{"compound": "gas-phase dissociative electron attachment e⁻ + CuH(acac) → Cu(acac)⁻ + H", "system": "acac: acetylacetonato", "method": "r2SCAN-D4//ωB97X-D3(BJ)", "remark": "not checked against measurements; the double hybrid and the other functionals disagree", "thermochemical threshold at 0 K [eV]": 1.74}
{"compound": "the gas-phase dissociative ionization e⁻ + Me2SO2 → CH3SO2CH2⁺ (rearranged) + H + 2 e⁻", "system": "parent molecule: dimethyl sulfone", "method": "r2SCAN-D4//ωB97X-D3(BJ)", "remark": "not checked against measurements", "thermochemical threshold at 0 K [eV]": 11.83}